NaBiS2 (space group Fdd2) was studied in r²SCAN+rVV10, where its bulk modulus B0 equals 34 GPa.

Within r2SCAN meta-GGA, ordered Cd₀.₅Zn₀.₅O(11-20) (space group P3m1) is found to have an ionization potential (IP) of 5.71 eV.

LaZn₃N₃ (space group P6₃/mmc) was studied in HSE06 hybrid DFT, where its calculated E_gap equals 1.90 eV.

Within r²SCAN+rVV10, GdHg₂₃Cd₈PS₃₁ (space group Cm) is found to have a ΔHf of -0.39 eV atom⁻¹.

tantalum carbosulfide (space group P6₃mc) was studied in r²SCAN+rVV10, where its interlayer slip barrier per unit area equals 1.63 meV/Å² and its energy barrier for interlayer sliding at the more resistant gap if two exist equals 1.63 meV/Å².

Within r2SCAN meta-GGA, CsTa₂₆S₄ (space group P4/mmm) is found to have a magnetic moment per atom of 0.00 μ_B/atom.

CsScTe2 (space group I-42d) was studied in r2SCAN meta-GGA, where its mean atomic volume equals 46.0 Å3/atom.

Within r2SCAN meta-GGA, Gd₂V₂O₂Se₃(10-17) (space group R-3m) is found to have an ionization potential (IP) of 3.86 eV.

The (013) surface of RhIrSb (space group Pnma) was studied in r2SCAN meta-GGA, where its specific surface energy equals 1.19 J m-2.

SnV₂CS₂ (space group P-3m1) was studied in r2SCAN meta-GGA, where its mean atomic volume equals 15.2 Å3/atom.

Within r²SCAN+D4, GaGe₂Si₁₅Te₂(001) (space group Cmc2₁) is found to have a specific surface energy of 0.12 J m-2.

Hf₂Pd₁₂Cu₂I₃ (space group P-4m2) was studied in r²SCAN+rVV10, where its ρ_calc equals 10.04 g/cm³, its energy above the convex hull of competing phases equals 117 meV/atom, its cohesive energy equals 4.56 eV atom⁻¹ and its D(EF) equals 0.49 per eV per atom.

YRhAsO (space group P4/nmm) was studied in DFT (PBEsol), where its bulk modulus B0 equals 114 GPa.

Within r2SCAN meta-GGA, a dilute Cu solute in Nb4CrSi3 (space group I4/mcm) is found to have a solution enthalpy ΔH_sol of copper of 0.54 eV, an enthalpy of solution of Cu at saturation of 0.76 eV, a Cu solute misfit volume ΔV of -0.6 Å^3 and a ΔH_sol(saturation) − ΔH_sol(elemental reference) of 0.22 eV.

leiteite (zinc metaarsenite) was studied in r2SCAN meta-GGA, where its bulk modulus B0 equals 28 GPa.

KLiCa₂Mg₂Mn₂V₂(PO₄)₆ (space group P1) was studied in r²SCAN+U (remark: the magnetic order is undecided), where its max. atomic moment equals 4.33 μB, its volume magnetization μ0M equals 0.10 T and its E(lowest non-FM order) − E(FM) equals -7 meV per magnetic atom.